First-principles data

With GGA-PBEsol, we obtain for HfZrO4 (Pban) an energy relative to the P4/nbm structure of -10.67 meV/atom. Calculations on ZrTiS4 (P4/nbm) (started as Pban) with r²SCAN+rVV10 yield an energy relative to the P4/nbm structure of 0.000 meV/atom.